Calculated properties

- initially bare bixbyite Y2O3(111), after replacing 6.2 O per nm² by 2 Br each, 1.94 nm² cell: HSE06//r2SCAN+rVV10 (remark: a rebuilt layer, which a real surface needn't reach) highest occupied energy level in the top half of the slab with respect to vacuum -8.15 eV, LUMO energy of the top half of the slab with respect to the vacuum level -3.65 eV
- clean (110) surface of Cu, reaction H2 → H* + H* (dissociative adsorption), 1.08 nm² surface cell: r2SCAN+rVV10 (remark: this method missed its lab check on barriers) activation energy from the adsorbed state 0.45 eV, transition state energy with respect to the isolated reactants 0.28 eV, activation energy for the back reaction 0.90 eV, overall energy barrier (largest rise from any state to a later one) 0.45 eV